Computed values

crystal	symmetry	case	theory	remark	result
Ca₂MgCu₄	I4/mcm, #140	-	PET-OMAD-S (machine-learned potential)	-	shear modulus (Hill average) 9.30 GPa; Young's modulus (Hill average) 26.29 GPa; elastic constant C11 74.76 GPa; elastic constant C12 45.76 GPa; elastic constant C13 33.70 GPa; elastic constant C33 78.70 GPa
Ni₃Si (trinickel silicide)	I4/mmm, #139	-	DFT (LDA)	-	density of states within about 0.2 eV of the Fermi level 0.980 states/eV per atom
TaNbC₂	P31m, #157	neutral Nb antisite on the Ta site (NbTa) (3-fold site), 36-atom cell, from the pure elements	rMS-RPBEl	doubtful: it includes the strain energy of another functional's geometry	formation energy -0.16 eV
MgWPd₆	P4/mmm, #123	neutral Mg vacancy (VMg), 32-atom cell	hybrid DFT (HSE06)	-	density of states within about 0.4 eV of the Fermi level 0.240 states/eV per atom
Ga₂AlIn₃N₆	P1, #1	-	DFT-PBEsol	-	electron effective mass 0.09 electron masses
MoCo₂Pt	-	(100)-oriented film, about 7 Å thick, with Rh for the outermost Co	DFT (LDA)	doubtful	work function 5.07 eV
VCrGe₂O₈	Imm2, #44	-	LAK	-	magnetic moment 0.25 μB per atom
SnZr2MoS8	C2/m	-	DFT (r2SCAN)	-	lattice constant a 12.16 Å; lattice constant b 7.340 Å; lattice constant c 7.367 Å